| crystal | space group | system | method | remark | result |
|---|---|---|---|---|---|
| tetragonal TiCs3F7 | P4/mbm | - | r2SCAN+rVV10 | - | bulk modulus 30 GPa |
| trigonal Zr2Mg6C | P-3m1 | (0001) surface plane | r²SCAN | - | work function 3.90 eV |
| triclinic NbTi7Mg31AgN32 | P1 | - | r2SCANh | - | formation energy -1.13 eV/atom |
| orthorhombic ZrCuKS3 | Cmcm | - | r²SCAN | - | volume 21.6 Å³/atom |
| VO2F | Cc | (100) surface | r2SCAN+rVV10 | may be polar | surface energy 0.61 J/m2 |
| triclinic Ni2Mg3CaH8 | P-1 | - | r²SCAN | - | density 2.73 g/cm³; cohesive energy 2.88 eV/atom |
| chalcopyrite MgSiAs2 | I-42d | interstitial H | r2SCAN+rVV10, against HSE06's band edges | - | defect's donor level, below the conduction-band bottom 0.78 eV; defect's acceptor level, above the valence-band top 1.00 eV; defect's deepest level, from the nearer band edge 0.78 eV; formation energy of interstitial H⁺ at the valence-band top 0.81 eV |
| TiTaRu2 | Fm-3m | - | r²SCAN | - | shear modulus 92 GPa; Young's modulus 245 GPa |